When charge-compensated Sc-doped tetragonal HfO2 (P42/nmc) with Sc on 6.25% of cation sites and vacancies on 1.56% of O sites (film constrained in plane to the (001) net of the polar phase, biaxially strained by -3%, own lowest-energy orientation, alloy modeled by one Hf30Sc2O63 SQS) is calculated with HSE06 on r2SCAN+rVV10 geometries (remark: not checked against measurements), the theoretical electronic band gap (counting any defect levels) is 5.66 eV.
When solid Hf(acac)3(OiPr) (molecular crystal, space group Pna21, 4 formula units per primitive cell, hypothetical packing copied from the Zr analogue) is calculated with PBE0-D4//rev-vdW-DF2 (remark: the same calculation in rev-vdW-DF2 missed its lab check on differences between like compounds), the ΔE_sub (static, no vibrations) is 128.4 kJ mol⁻¹, the ΔH_subl at 298 K (est., static energy less 2RT) is 123.4 kJ mol⁻¹ and the D4 dispersion contribution to the static sublimation energy is 148.5 kJ mol⁻¹.
When SiH2CH3* dissociation into SiHCH3* and H* on the Si-terminated C49-TiSi2(021) surface (a < c < b) is calculated with RPBE//rev-vdW-DF2 (remark: not checked against measurements), the reaction energy at infinite separation of the adsorbed species is -0.02 eV.
When the reaction C-H* + RuO4 → C-(RuO4·H)* at a full inhibitor layer of methanesulfonic acid (bound by MeSO3H + OH* → CH3SO3* + H2O; 0.7 per nm²) on methylated amorphous SiO2 (a model of SiOCH), with 2.8 Si-CH3 and 1.4 OH per nm² (1.45 nm² cell) is calculated with ωB97M-V//r2SCAN+rVV10 (remark: not checked against measurements; one patch of a glass that a learned potential made; the slab may have a lower form), the E_TS − E(separated reactants) is 0.84 eV, the activation barrier relative to the adsorbed state is 1.30 eV, the ΔE_TS, inhibited minus uninhibited surface, each at its best site is 0.05 eV and the ΔE, separated reactants → adsorbed products is -1.94 eV.
We ran r2SCAN-D4/SMD//B3LYP-D4 on the aqueous cleavage of the Hf-N bond of Hf(NH2)3-NHHf(NH2)3 (a cluster model of a nitrogen-rich nitride of Hf) by HF (3 additional explicit waters, etchant concentration 1 mol/L, via initial coordination of the entering group to the metal) (remark: this method missed its lab check; includes the metal's uptake of water; the metal may hold too few waters; forms with a further bridge, which can be much lower, were left out) and found that its ΔG of the reactant complex vs. separated reactants (25 °C) is -375.1 kJ mol⁻¹, its free energy of the Hf–F bond-forming transition state TS1 relative to the isolated reactants at 25 °C is -370.4 kJ mol⁻¹, its Gibbs free energy change from the separated reactants to the bond-intact intermediate bearing a new non-water ligand on the metal center at 25 °C is -442.0 kJ mol⁻¹, its Gibbs free energy change ΔG on going from the separated reactants to the second TS (Hf–N scission) at 25 °C is -401.9 kJ mol⁻¹ and its free energy of the product complex with respect to the isolated reactants at 25 °C is -410.1 kJ mol⁻¹.
When an O atom (bonded to 2 In, 1 Ga and 1 Zn at 1.92 to 2.16 Å) in amorphous InGaZnO4 of low density (4.75 g/cm³) (defect-free, quenched sample 5) is calculated with LAK on r2SCAN geometries (remark: such values missed their lab check; a learned potential made the glass), the C_Q (e²qQ/h) of ¹⁷O is -1.75 MHz.
We ran PBE0-D3(BJ)/SMD//B3LYP-D4 with no outer waters on the aqueous conversion of [Sn(C6H6O7)(OH)2(H2O)2] (distorted octahedral, singlet, ligand bound by 1 alcohol O and 1 carboxyl O, protonated at carboxyl O ×2) to [Sn(C6H6O7)(OH)2(H2O)] (octahedral, singlet, ligand bound by 1 alcohol O and 2 carboxyl O, protonated at carboxyl O ×2) (balanced by liquid water; ligand, in any protonation state: citrate) (remark: not checked against measurements) and found that its change in standard Gibbs free energy at 25 °C is 11.5 kJ mol⁻¹.
When a freestanding Hf0.5Zr0.5O2 membrane with (101) faces and 8 cation layers, derived from the tetragonal P42/nmc polymorph (indexing cell 3.6 × 3.6 × 5.2 Å, alternate-plane Hf/Zr order, substitution per face: 4 × (2 F for one O) per 45 Å²) is calculated with r2SCAN+rVV10 (remark: not checked against measurements; the film left that phase as it relaxed, and what it became depends on the search), the average M–O_3c bond length at the higher-vacuum-level surface is 2.06 angstrom, the average Bader charge of 3-fold cation-coordinated oxygen at the higher-vacuum-level surface is -1.25 e, the average M–O_4c bond length at the higher-vacuum-level surface is 2.19 angstrom and the average Bader charge of 4-fold cation-coordinated oxygen at the higher-vacuum-level surface is -1.33 e.
When a surface O atom (bonded to 3 Mo, and to Hf of the adsorbate; 0.2 Å above the adsorbate-free surface's top heavy atom; one of 2 alike) beside intact adsorbed HfCp(NMe2)3 on Mo(110), with half a layer of O in threefold hollows (2×1) (coverage 0.89 per nm²) is calculated with RPBE ΔSCF on r2SCAN+rVV10 geometries (remark: its lab check passed, but had no case like this; at best metastable, as a reacted form is lower), the O 1s binding energy (referenced to the Fermi level, calibrated to one measured line) is 530.44 eV.
We ran PBE0-D3(BJ)//ωB97X-D3(BJ) on the gas-phase reaction AlH(CH3)2 + HI → AlH(CH3)I + CH4 (remark: the same calculation in ωB97M-V missed its lab check on activation energies) and found that its ΔH‡ (298 K, singlet path, vs. separated reactants) is -11.5 kJ mol⁻¹.
We ran transition-state theory on RPBE//r2SCAN+rVV10 on the reaction AsH3(g) → AsH2* + H* (dissociative adsorption; AsH2 goes to the Ge atom and H to the Sn atom) at neighbouring atoms of two dimers in one row (bare Ge and bare Sn) on clean Ge(001) 2×1 (2.56 nm² surface cell) (remark: r2SCAN+rVV10 missed its lab check on barriers) and found that its decadic logarithm of the rate per available site in 1/s, from the gas phase over the barrier, at 1 Torr and 300 °C is -1.9, its decadic logarithm of the rate per available site in 1/s, from the gas phase over the barrier, at 1 Torr and 400 °C is -1.3 and its decadic logarithm of the rate per available site in 1/s, from the gas phase over the barrier, at 1 Torr and 500 °C is -0.8.
We ran HSE06 (partly with r2SCAN force constants) + T-matrix and Boltzmann transport on the N_Si defect in diamond cubic Si [Fd-3m, no. 227] (q = -1, N relaxed off-site, no electron–phonon scattering, defect density 1e20 cm⁻³) (remark: the same calculation in r2SCAN missed its lab check on dopants that give free carriers; from a small supercell, whose images affect the defect strongly) and found that its lattice thermal conductivity at 300 K with defect scattering from the mass difference only is 158 W m⁻¹ K⁻¹ and its lattice thermal conductivity κ_L at 300 K including only the force-constant perturbation of the defect is 71.2 W m⁻¹ K⁻¹.
When a single W adatom at a close-packed step of W(110) is calculated with transition-state theory on r2SCAN+rVV10 (remark: this method missed its lab check on barriers; the slab's magnetism may be an artefact), the single-path hop rate of a step-attached adatom along the step foot at 25 °C is 0.00062 s⁻¹, the single-path hop rate of a step-attached adatom along the step foot at 100 °C is 0.84 s⁻¹, the single-path hop rate of a step-attached adatom along the step foot at 250 °C is 3100 s⁻¹ and the single-path hop rate of a step-attached adatom along the step foot at 400 °C is 300000 s⁻¹.
We ran RPBE on r2SCAN geometries on Sn on Ti's site in amorphous Ti42Si8N50 (mean over sites) (remark: not checked against measurements; a learned potential made the glass; some hops differ from the host atom's; sites were chosen for an easy hop of the host's atom) and found that its dopant–vacancy pair binding energy, adjacent Ti vacancy, positive if attractive is 0.59 eV.
When the reaction Ru(PhEt)(chd)* + O* → Ru(cyclo[C(CHCH3)CHCHCHCHCH])(chd)* + OH* on Ru(0001) (PhEt: ethylbenzene, chd: 1,3-cyclohexadiene) is calculated with rev-vdW-DF2, the C-H separation at the saddle point for the dissociating bond is 1.44 angstrom, the H-O separation at the saddle point for the nascent bond is 1.35 angstrom, the modulus of the imaginary harmonic frequency of the transition structure on a rigid slab is 1486 cm⁻¹, the net Bader charge of the adsorbate at the transition state is -0.84 e and the change in forward activation energy on including zero-point energy is -0.16 eV.
When the RhCl(PF3)/Rh(111) adsorption system is calculated with rev-vdW-DF2, the q_Bader(ads) is -0.26 e, the Δφ on adsorption at 1.01 nm² per adsorbate is 0.19 eV and the maximum harmonic vibrational wavenumber of the adsorbate is 788 cm⁻¹.
We ran HSE06 on r2SCAN+rVV10 geometries on In-doped wurtzite AlN with In on 16.7% of cation sites ((0001) film, biaxial strain ε = -2%, one Al40In8N48 quasirandom cell, lowest-lying unconstrained +P to −P path found, 48 f.u.) and found that its theoretical electronic band gap (at the transition state) is 3.71 eV.
We ran scalar-relativistic r2SCAN on the Cl–Rh pair (neutral atoms, isolated) (spin treatment: unrestricted, state: lowest found) and found that its ⟨S**2⟩ at r = 2 Å is 2.01.
We ran B3LYP-D4/C-PCM on the second intermediate in the aqueous cleavage of the Si-O bond of Si(NH2)3-OSiH3 (a cluster model of silicon oxynitride) by HF2⁻ (3 further explicit waters, etchant at 1 mol/L, associative path; at this point: adduct) and found that its Si(central)–O(leaving) bond length is 1.773 angstrom, its silicon–fluorine distance in the new bond is 1.767 angstrom and its ∠(new bond, bond to LG) is 179 degrees.
When the reaction HF(g) → HF(surface, split or whole) on HF adsorbed at 4.5 nm⁻² on fluorinated bixbyite In2O3(111) bearing 3.4 bridge-bonded F per nm² (1.78 nm² surface cell) is calculated with HSE06//r2SCAN+rVV10 (remark: not checked against measurements; a rebuilt layer, which a real surface needn't reach), the mean differential reaction energy over the range from zero to this coverage is -1.09 eV and the average ΔE of reaction over the coverage range from 3.4 per nm² to the present coverage is -1.09 eV.
When the bound H–vacancy pair, with the vacancy on the Ta site, in tantalum boride TaB2 [P6/mmm, no. 191] is calculated with r²SCAN (remark: not checked against measurements; the real crystal is probably full of vacancies, unlike this ideal one), the common logarithm of the vacancy content per matrix atom that puts half of the H in H–vacancy complexes at 100 °C is -16.3, the common logarithm of the vacancy content per matrix atom that puts half of the H in H–vacancy complexes at 400 °C is -9.5 and the common logarithm of the vacancy content per matrix atom that puts half of the H in H–vacancy complexes at 800 °C is -6.4.
When the N_i–N_i complex in w-AlN (charge -2, atom: N with 4 Al at 1.81 to 2.15 Å, 2.4 Å from the defect) is calculated with HSE06 ΔSCF on r2SCAN geometries (remark: such values missed their lab check), the N 1s binding energy shift with respect to the pristine bulk is -1.82 eV.
When Al diffusion via vacancies in titanium nitride TiN [Fm-3m, no. 225] (substitutional on the N site, paired with V_N) is calculated with optB86b-vdW on r2SCAN geometries (remark: not checked against measurements), the binding energy of the solute–vacancy pair (positive values mean binding) is 0.13 eV.
We ran GGA-PBEsol on charge-compensated Mg-doped tetragonal Hf0.5Zr0.5O2 (P42/nmc) with Mg on 3.12% of cation sites and vacancies on 1.56% of O sites (film constrained in plane to the (001) net of the polar phase, biaxially strained by -2%, own lowest-energy orientation, alloy modeled by one Zr16Hf15MgO63 SQS) (remark: not checked against measurements) and found that its direction-averaged optical permittivity is 5.31.
We ran r2SCAN + Boltzmann transport with a constant mean free path on beta1-Mg3In (r2SCAN-optimized geometry) (remark: this method missed its lab check; the bands' parts of the mean Hall coefficient nearly cancel, so unequal scattering could change even its sign) and found that its ordinary R_H (B ∥ a, B → 0, 295 K) is 1.46 ×10⁻¹⁰ m³/C, its ordinary Hall coefficient R_0 in the low-field limit (T = 295 K, H ∥ c, negative for electrons) is -2.05 ×10⁻¹⁰ m³/C and its low-field ordinary Hall constant at 295 K, averaged over field directions (positive if hole-like) is 0.287 ×10⁻¹⁰ m³/C.
When aqueous [Cr(C6H5N3)(OH)(H2O)4]²⁺ (octahedral, quartet, ligand bound by 1 ring N, protonated at ring N; ligand, in any protonation state: benzotriazole) is calculated with B3LYP-D4/C-PCM with 12 explicit outer waters, the average Cr–N(ring) bond length is 2.050 angstrom, the average Cr–OH bond length is 1.911 angstrom, the mean Cr–O(water) bond distance is 2.031 angstrom, the number of hydrogen bonds donated to outer-sphere water molecules is 10 and the count of accepted hydrogen bonds from outer-sphere water is 4.
When intermetallic Li2AuSn [F-43m, no. 216] (r2SCAN-optimized geometry) is calculated with PBEsol + Boltzmann transport with a constant mean free path (remark: the same calculation in r2SCAN missed its lab check), the apparent carrier concentration from the magnitude of the mean Hall coefficient at 295 K is 2.77 ×10²² cm⁻³ and the 295 K Hall mobility per nm of MFP is 1.88 cm2/V·s.
We ran r²SCAN on the monoclinic P21/c phase of ZrO2 with 3.12% uncompensated vacancies on the O sublattice (coherent with the polar phase's (001) plane at -2% biaxial strain, in its own energetically preferred orientation, Zr32O62 simulation cell) (remark: not checked against measurements) and found that its average low-frequency dielectric constant at constant strain is 19.5, its static κ normal to the film at fixed strain, long axis out-of-plane, 2-fold axis in-plane is 16.3, its direction-averaged optical permittivity is 5.47, its lowest principal static κ at fixed strain is 16.2, its intermediate principal component of the static permittivity tensor (clamped) is 20.7 and its greatest principal value of the static relative permittivity tensor at zero strain change is 21.6.
We ran rev-vdW-DF2 on r2SCAN+rVV10 geometries on one Al atom on free-standing pristine monolayer 1H-WSe2, at 4% biaxial tension (remark: the same calculation in r2SCAN+rVV10 missed its lab check) and found that its maximum binding energy over all sites, relative to the free atom (positive = bound) is 1.14 eV and its E_TS − E_free atom for penetration through the sheet is 0.26 eV.
When Lu-doped wurtzite AlN with Lu on 33.3% of cation sites (unstressed, one Al32Lu16N48 SQS, uniform polarity inversion across the flat-layer hexagonal state) is calculated with GGA-PBEsol (remark: the same calculation in r2SCAN+rVV10 missed its lab check; real films switch at far lower fields), the E_c,int from the path's maximum slope, forward direction is 15.7 MV/cm and the E_c (intrinsic, max. path slope, backward) is 15.7 MV/cm.
We ran r²SCAN on an O vacancy in a stack of amorphous Al2O3 between W(110) electrodes (8.4 Å from the electrode's outer plane at interface 2, in the amorphous Al2O3, at a site bonded to 3 Al, 8.8×10¹³ per cm²) (remark: one site in one model; includes a wider rearrangement of the stack; a lone defect's would differ; not checked against measurements) and found that its defect formation energy at the electrode Fermi level, referenced to O2 molecules is 6.75 eV, its oxygen scavenging energy of this site, with the O ending as an interstitial in the electrode interior (negative = favorable) is 7.05 eV and its reaction energy for moving this site's oxygen atom to the nearer interface (negative = exothermic) is 2.41 eV.
When one V atom on free-standing pristine monolayer h-BN (where it lands, in a periodic sheet of 72 atoms) is calculated with HSE06+rVV10 on r2SCAN+rVV10 geometries, the highest occupied eigenvalue aligned to the electrostatic vacuum potential on the atom's side is -3.91 eV and the lowest unoccupied level relative to vacuum on the atom side is -1.57 eV.